First-principles data

Crystal, Symmetry, Theory, Remark, Result
cubic SrVO3, Pm-3m, r²SCAN, -, max. atomic moment 0.82 μ_B; magnetization 0.21 T; magnitude of the spin polarisation P at the Fermi energy 99 %; FM stabilisation energy against the most favourable competing order 4 meV per magnetic atom
Ba3VSe5, "I4/mcm, No. 140", r2SCAN+D4, the magnetic order is undecided, max. atomic moment 0.97 μ_B; magnetization 0.04 T